Within r²SCAN with HSE06 band edges, a H_{i} center in Hg2P2O7·2H2O in P-1 is found to have a unpaired electrons (charge +1) of 0.00, a unpaired electrons (charge 0) of 1 and a unpaired electrons (charge -1) of 0.00.

BaAg2O4 in I41/a was studied in r²SCAN+SOC (remark: The undoped crystal's own electrons and holes change the coefficient by 10 μV/K or more up to 10¹⁹ per cm³ at 900 K, and the second set's often at heavier doping and lower temperature too. Those values hang on the gap, and on giving electrons and holes the same relaxation time. r2SCAN usually makes a gap too narrow. HSE06 gives these bands a gap of 2.45 eV; The holes are so heavy that they may hop rather than move in bands, which the calculation assumes), where its undoped Seebeck coefficient with scattering by density of states (600 K) equals -176 μV/K.

Within DFT-r2SCAN, Ir2Zn5 in C2/c is found to have a field gradient Vzz (Ir) of -9.84 ×10²¹ V/m², a field gradient's asymmetry (Ir) of 0.96, a quadrupole coupling size (Ir) of 194 MHz and a highest NQR line (Ir) of 111 MHz.

the Pb2ZrTiO6(110) [perovskite (100)]/CuScO2(11-20) heterojunction was studied in r²SCAN+rVV10 with HSE06 band edges (remark: this method missed its lab check), where its conduction offset (film less substrate) equals -1.59 eV.

Within DFT-r2SCAN, Ti2Pt2In in P4/mbm is found to have a field gradient Vzz (Pt) of 16.7 ×10²¹ V/m² and a field gradient's asymmetry (Pt) of 0.99.

BaRuV2O8 in C2/m was studied in DFT-HSE06, where its calculated band gap equals 1.5 eV.

MgMnV2O6 in Cm was studied in r²SCAN+SOC, where its magnetic anisotropy constant equals 0.11 MJ/m³ and its magnetic anisotropy energy equals 0.033 meV per magnetic atom.

Within r²SCAN with HSE06 band edges, a Ti_{Nb} center in Ca3Al3NbSi2O14 in P321 (in the growth that favours it most) (remark: further charges may be stable) is found to have a formation energy with Fermi level in mid gap of 0.27 eV.

Within HSE06+SOC, p-type carriers in LaYCu2O4 in P-3m1 is found to have a Seebeck coefficient at 900 K (doping 1e+18 per cm³) of 852 μV/K, a Seebeck coefficient at 900 K (doping 1e+19 per cm³) of 654 μV/K, a Seebeck coefficient at 900 K (doping 1e+20 per cm³) of 455 μV/K and a Seebeck coefficient at 900 K (doping 1e+21 per cm³) of 256 μV/K.

Within HSE06+SOC, conduction electrons in Gd2S3-type scandium oxide is found to have a Seebeck coefficient at 300 K (doping 1e+21 per cm³) of -23 μV/K.

Within DFT-r2SCAN, Ta2AuAl in Pmmm is found to have a quadrupole coupling size (Au) of 265 MHz and a highest NQR line (Au) of 140 MHz.

Within DFT-r2SCAN, Mn2Pt2O7 in Fd-3m is found to have a magnon bandwidth of 87 meV, a spin wave stiffness of 187 meV Å² and an exchange stiffness of 5.1 pJ/m.

Within DFT-r2SCAN, Pd3Au3Al2 in P-62m is found to have a quadrupole coupling size (Au) of 113 MHz and a highest NQR line (Au) of 57.6 MHz.

SrIr6Ge3Si in P-6m2 was studied in DFT-r2SCAN, where its field gradient Vzz (Si) equals 1.03 ×10²¹ V/m².

Within r²SCAN+rVV10, ordered Hg0.2Cd0.8Po in R3m is found to have a field gradient Vzz (Hg) of -0.60 ×10²¹ V/m², a field gradient's asymmetry (Hg) of 0.00, a quadrupole coupling size (Hg) of 5.61 MHz and a highest NQR line (Hg) of 2.80 MHz.

A Mn_{V} center in vanadium pentoxide in Cc (site 4a at 0 0.13 0) was studied in r²SCAN with HSE06 band edges, where its zero phonon line (hole capture at charge +1) equals 1.59 eV, its relaxation energy (hole capture at charge +1) equals 0.81 eV, its mean phonon energy (hole capture at charge +1) equals 78 meV, its lower bound on the Huang Rhys factor (hole capture at charge +1) equals 10.4, its classical barrier to nonradiative capture (hole capture at charge +1) equals 0.19 eV and its emission peak if radiative (hole capture at charge +1) equals 0.78 eV.

ordered Cr2Sn0.5Ge0.5C in P-6m2 was studied in r²SCAN+SOC, where its magnetic anisotropy constant equals -0.058 MJ/m³ and its magnetic anisotropy energy equals -0.0092 meV per magnetic atom.

Within r²SCAN+rVV10, a tetragonal BaTiO3(100)/Y2Si2O7(110) stack is found to have an interface dipole of 0.33 eV.

Within DFT-r2SCAN, SrTiOsO6 in C2 is found to have a hole mass (along b) of 14 m_e and a hole mass (at 5° from c) of 23 m_e.

Within DFT-r2SCAN, potassium lanthanum tetraphosphate in P2_1 (at 300 K) is found to have a lattice thermal conductivity of 1.1 W/(m K), an isotopically pure lattice thermal conductivity of 1.1 W/(m K), a lattice thermal conductivity in 100 nm grains of 0.95 W/(m K), a lattice thermal diffusivity of 0.56 mm²/s and a heat capacity weighted anharmonic linewidth percent of frequency of 3.0.

Within DFT-r2SCAN, the 193Ir Mössbauer spectrum of CuIrS4 in P2_1/c is found to have a quadrupole splitting (Ir) of -0.95 mm/s, a field gradient Vzz (Ir) of -5.53 ×10²¹ V/m² and a field gradient's asymmetry (Ir) of 0.85.

HgAuF5 in P-1 was studied in r²SCAN+rVV10, where its field gradient Vzz (Hg) equals -27.8 ×10²¹ V/m², its field gradient's asymmetry (Hg) equals 0.14, its quadrupole coupling size (Hg) equals 260 MHz, its highest NQR line (Hg) equals 131 MHz, its field gradient Vzz (Au) equals -15.0 ×10²¹ V/m² and its field gradient's asymmetry (Au) equals 0.54.

Mg2CoPt9 in P4/mmm was studied in r²SCAN+SOC, where its magnetic anisotropy constant equals 1.29 MJ/m³ and its magnetic anisotropy energy equals 1.4 meV per magnetic atom.

Within DFT-r2SCAN, the 193Ir Mössbauer spectrum of RhIr2Ga8 in C2/m is found to have a quadrupole splitting (Ir) of 2.59 mm/s, a field gradient Vzz (Ir) of 16.1 ×10²¹ V/m² and a field gradient's asymmetry (Ir) of 0.53.